Calculated properties

NaMgAsO₄ in I-4, P = 20 GPa; SCAN+rVV10; cell volume per atom 11 A^3/atom
Ga₆N₂P₃As in P3m1, under biaxial strain of +2% in the (0001) plane; r2SCAN-L; cell volume per atom 18 A^3/atom
Ba₂Sc₂O₅ in P4/mmm; B3LYP; cell volume per atom 16 A^3/atom
VInO2 in R-3m; DFT (PBEsol); cell volume per atom 13 A^3/atom